With DFT (r2SCAN), we obtain for an O atom (bonded to 1 In and 2 Zn; to 1 In and 3 Zn without the defect; 1.88 Å from the defect) at interstitial H (charge +1; as a hydroxyl; nearest metals Zn at 2.4 Å, Zn at 2.5 Å, Zn at 2.6 Å, In at 2.7 Å and Zn at 2.9 Å) in a-InGaZnO4 (remark: such values missed their lab check; a learned potential made the glass; includes a lasting rearrangement of the glass) a quadrupole coupling C_Q of ¹⁷O of 2.87 MHz and a field-gradient asymmetry η of 0.32.